Simulation summary

La4PdZn [P4/mcc], (101) surface, 7.0 Å film
functional: r2SCAN meta-GGA
work function φ: 2.92 eV

ZrPd2Al5, thin (100)-oriented layer, about 10 Å thick (on the ordered crystal's own axes)
functional: WC
work function φ: 4.29 eV

HfBr2I2 [P2/c, no. 13], neutral vacant Br site (Va_Br), 30-atom cell
functional: HSE06+D3(BJ)
calculated maximum gap around the Fermi energy: 1.680 eV
calculated gap between the highest occupied and lowest unoccupied levels: 1.365 eV
net μ_spin per cell: 1 μB
largest local spin magnetic moment μ_spin: 0.281 μB

WVO4 [P-421m], (100) surface, 9.4 Å film
functional: HISS
remark: doubtful: it includes the strain energy of another functional's geometry
surface energy γ: 0.85 J m⁻²